First-principles data

Q: What does DFT (PBEsol) give for P at the Σ5 (310)[001] symmetric tilt grain boundary in bcc W (one solute atom per 0.79 nm²) (remark: the same calculation in r2SCAN missed its lab check)?
A: The segregation energy from a substitutional site in bulk W (negative if bound) (most stable site) is -2.54 eV.

Task: estimate the r2SCAN meta-GGA result for Zn segregated to the coincidence interface between W(001) and TiN(001) (ground-state interstitial site, one solute per 0.80 nm² of interface, 8:9 surface-cell match, rotation angle 45°, TiN under -0.2% and -0.2% in-plane strain) (remark: not checked against measurements; an idealized interface, with no sites tried inside the TiN).
Answer: segregation energy from a substitutional site in bulk W (negative if bound) -1.86 eV